Computed values

Formula & Symmetry & experiment & Functional & Result \\
\hline
Ba3V2O7 & I4/mmm, No. 139 & - & r²SCAN+U & C11 215 GPa; C12 77.1 GPa; C13 67.8 GPa; C33 193 GPa; C44 41.5 GPa; C66 100 GPa \\
NaLi5Sn4 & R3m, No. 160 & - & r²SCAN & Vzz at the Na nucleus 0.43 ×10²¹ V/m²; EFG asymmetry parameter η at the Na site 0.00; magnitude of CQ(Na) 1.09 MHz; highest NQR transition frequency for Na 0.547 MHz \\
RbNaAt2 & R-3m, No. 166 & - & r²SCAN+rVV10 shifted to the HSE06 gap & optical absorption edge at 1 μm⁻¹ (direct transitions only) 3.63 eV; calculated absorption threshold measured from the band-gap energy 0.02 eV; optical absorption edge at 10 μm⁻¹ (direct transitions only) 4.55 eV; optical absorption coefficient for vertical transitions at a wavelength of 589 nm 0.00 per μm; photovoltaic efficiency limit of a 0.5 μm film from direct optical transitions 0.7 % \\
La5BiSb4 & R-3m, No. 166 & - & r²SCAN+rVV10 & CIELAB lightness 67; a* value -1; color parameter b* -1; chroma (C*ab) 1 \\
mascagnite (ammonium sulfate) & - & refractive index 1.533 (mascagnite) & r²SCAN+rVV10 shifted to the HSE06 gap & refractive index for 589 nm light polarised parallel to the a-axis 1.55; real part of the refractive index for E ∥ b at 589 nm 1.54; index of refraction for c-polarized light (589 nm) 1.55 \\
Sc2RuCu & P4/mmm, No. 123 & - & r²SCAN & plasma frequency 5.20 eV; root-mean-square Fermi velocity 5.26 ×10⁵ m/s; ρ0 × λ 10.2 ×10⁻¹⁶ Ω m²; lowest plasma frequency ωp 4.65 eV; maximum plasma frequency 6.17 eV; resistivity–mean free path product along the best axis 8.25 ×10⁻¹⁶ Ω m² \\
Rb3Sc3USe8 & R-3m, No. 166 & - & HSE & calculated energy band gap 2.09 eV \\
Ag4Cl6F & C2 & - & r²SCAN+rVV10 & average Bader charge of Ag 0.84 e; average Bader charge of Cl -0.45 e; average Bader charge of F -0.68 e \\
ScMgPdIn & F-43m, No. 216 & - & r²SCAN & plasma frequency 5.44 eV; root-mean-square Fermi velocity 6.22 ×10⁵ m/s; ρ0 × λ 11.3 ×10⁻¹⁶ Ω m² \\
Ba2Y(CO3)2F3 & Pbcn, No. 60 & - & r²SCAN shifted to the HSE06 gap & long-wavelength index of refraction 1.65; high-frequency relative permittivity 2.71; index of refraction n for 589 nm light 1.66; optical birefringence (λ → ∞) 0.054; Δn at 589 nm 0.056; Abbe coefficient 70 \\
NiFeO(PO4) & Pnma, No. 62 & - & r²SCAN+U & O 2p PDOS per atom integrated over occupied states 5.1; centroid of the occupied O 2p PDOS (E_VBM = 0) -3.52 eV \\
NH4CuPO4·H2O & P21/c, No. 14 & - & HSE & calculated smallest valence-to-conduction band separation at the same k-point 4.34 eV \\